Simulation summary

We ran r2SCAN meta-GGA on a silver-for-iron substitution (Ag_Fe) in D019 GaFe3 (doped with 5.56% silver) and found that its density of states within about 0.4 eV of the Fermi level is 0.586 states/eV per atom, its spin polarisation near the Fermi level is -42.33 %, its net spin moment of the cell is 43.61 μB and its largest spin moment on one atom is 2.772 μB.

When an AuBa2N(11-20) slab (R-3m) (18.0 Å thick film) is calculated with r2SCAN+D4, the electron affinity is 1.8 eV.